{"compound": "SnCdS2", "space_group": "P3m1", "system": "on the lattice of SnHgS2", "method": "N12-SX", "calculated Eg [eV]": 0.0}
{"compound": "Ti₃Cu₂", "space_group": "I4/mmm, #139", "method": "HSEsol", "calculated Eg [eV]": 0.0}
{"compound": "CaGa2Sb2O7", "space_group": "R32", "method": "DFT-HSE06", "calculated Eg [eV]": 4.3}
{"compound": "Ba₂HfTiRh₂P₄", "space_group": "C222, #21", "method": "HISS+SOC", "calculated Eg [eV]": 0.0}
{"compound": "BaCa₂Zn₃O₃S₃", "space_group": "R3, #146", "method": "DFT-HSE06", "calculated Eg [eV]": 3.8}
{"compound": "Ca3La2", "space_group": "C2/m", "method": "HISS", "calculated Eg [eV]": 0.0}
{"compound": "HfSeTe", "space_group": "P3m1, #156", "system": "+3% biaxial strain parallel to (0001)", "method": "HSE12s", "calculated Eg [eV]": 0.8}
{"compound": "hexagonal mercury oxide", "system": "+3% biaxial strain parallel to (112̄0)", "method": "HSE12s", "calculated Eg [eV]": 2.8, "expt.": "unstrained HgO (Pnma): band gap 2.19 eV (photoconductivity)"}
{"compound": "ScZr₂NbO₈", "space_group": "I4̄, #82", "method": "DFT-HSE06", "calculated Eg [eV]": 4.8}
{"compound": "AlGaV₂O₈", "space_group": "C2/m, #12", "method": "DFT-r2SCAN", "calculated Eg [eV]": 3.5}
{"compound": "NaLi₂Zr₃Rh₃Sn₃", "space_group": "Imm2, #44", "system": "under 3 GPa", "method": "DFT (LDA)", "calculated Eg [eV]": 1.3}
{"compound": "fluorite-type mercury difluoride", "method": "DFT-PBEsol", "calculated Eg [eV]": 0.8}
{"compound": "BaCaMg2Au4Sn2", "space_group": "C222", "method": "TPSS", "calculated Eg [eV]": 0.0}
{"compound": "Ba₂AlAsO₆", "space_group": "Fm3̄m, #225", "method": "DFT-HSE06", "calculated Eg [eV]": 2.2}
{"compound": "β-trisilicon tetranitride", "space_group": "P6₃/m, #176", "method": "GLLB-SC", "calculated Eg [eV]": 7.3, "expt.": "Si3N4 (amorphous): band gap 5.0 eV (approximate value)"}
{"compound": "SrSnSSe", "space_group": "Pmm2, #25", "method": "DFT-HSE06", "calculated Eg [eV]": 0.6}